a bilayer of MoSiGeN4 (N-Si-N-Mo-N-Ge-N from the bottom) on MoSiGeN4 (N-Ge-N-Mo-N-Si-N from the bottom) with its upper layer shifted 5/12 of the cell's long diagonal from AbBcBbA AbBcBbA stacking (sites lettered from the bottom, anions in capitals, AbBcBbA BcCaCcB is at 1/3) was studied in r²SCAN+rVV10 (remark: not checked against measurements), where its energy relative to AbBcBbA BcCaCcB stacking equals 7.75 meV per unit cell, its interlayer separation measured between the facing planes of atoms equals 3.034 angstrom and its potential step (top vacuum minus bottom vacuum) equals 104.7 mV.